Simulation summary

Q: What does rigid-ion Morse (force field) give for calcio-olivine (Ca2SiO4) (-2% biaxial strain in the (100) plane)?
A: The energy relative to the unstrained cell is 5.739 meV/atom and the mean in-plane stress, positive in tension is -3.343 GPa.

Task: estimate the PET-OMat-S (machine-learned potential) result for ordered Ta0.5Nb0.5P [Imm2, #44] (+4.5% shear strain between [010] and [100]).
Answer: energy relative to the unstrained cell 18.44 meV/atom and shear stress 8.068 GPa

Task: estimate the SevenNet-0 (machine-learned potential) result for stannite Cu2HgGeS4 [I-42m] (+1% biaxial strain in the (001) plane).
Answer: energy relative to the unstrained cell 0.859 meV/atom and mean in-plane stress, positive in tension 0.669 GPa

Task: estimate the DFT (r2SCAN) result for cubic Rb2SnBr6 (+1.5% biaxial strain in the (110) plane).
Answer: energy relative to the unstrained cell 1.085 meV/atom and mean in-plane stress, positive in tension 0.366 GPa

Task: estimate the optB88-vdW result for TaNbW2S4Se4 [P-6m2, #187] (+0.8% biaxial strain in the (0001) plane) (remark: doubtful: it includes the strain energy of another functional's geometry).
Answer: energy relative to the unstrained cell -5.241 meV/atom

Q: What does SevenNet-0 (machine-learned potential) give for ordered W0.4Mo0.6 [C2/m, #12] (-1.5% uniaxial strain along [100])?
A: The energy relative to the unstrained cell is 1.099 meV/atom and the uniaxial stress, positive in tension is -1.587 GPa.

Q: What does CHGNet 0.3.0 (machine-learned potential) give for ordered Hf0.5Zr0.5O2 [P2_1/c, #14] (+3% biaxial strain in the (001) plane)?
A: The energy relative to the unstrained cell is 20.14 meV/atom and the mean in-plane stress, positive in tension is 8.020 GPa.

Task: estimate the DFT (PBE) result for Ag2S [Cmcm, #63] (-2.4% biaxial strain in the (100) plane).
Answer: energy relative to the unstrained cell 3.768 meV/atom and mean in-plane stress, positive in tension -1.329 GPa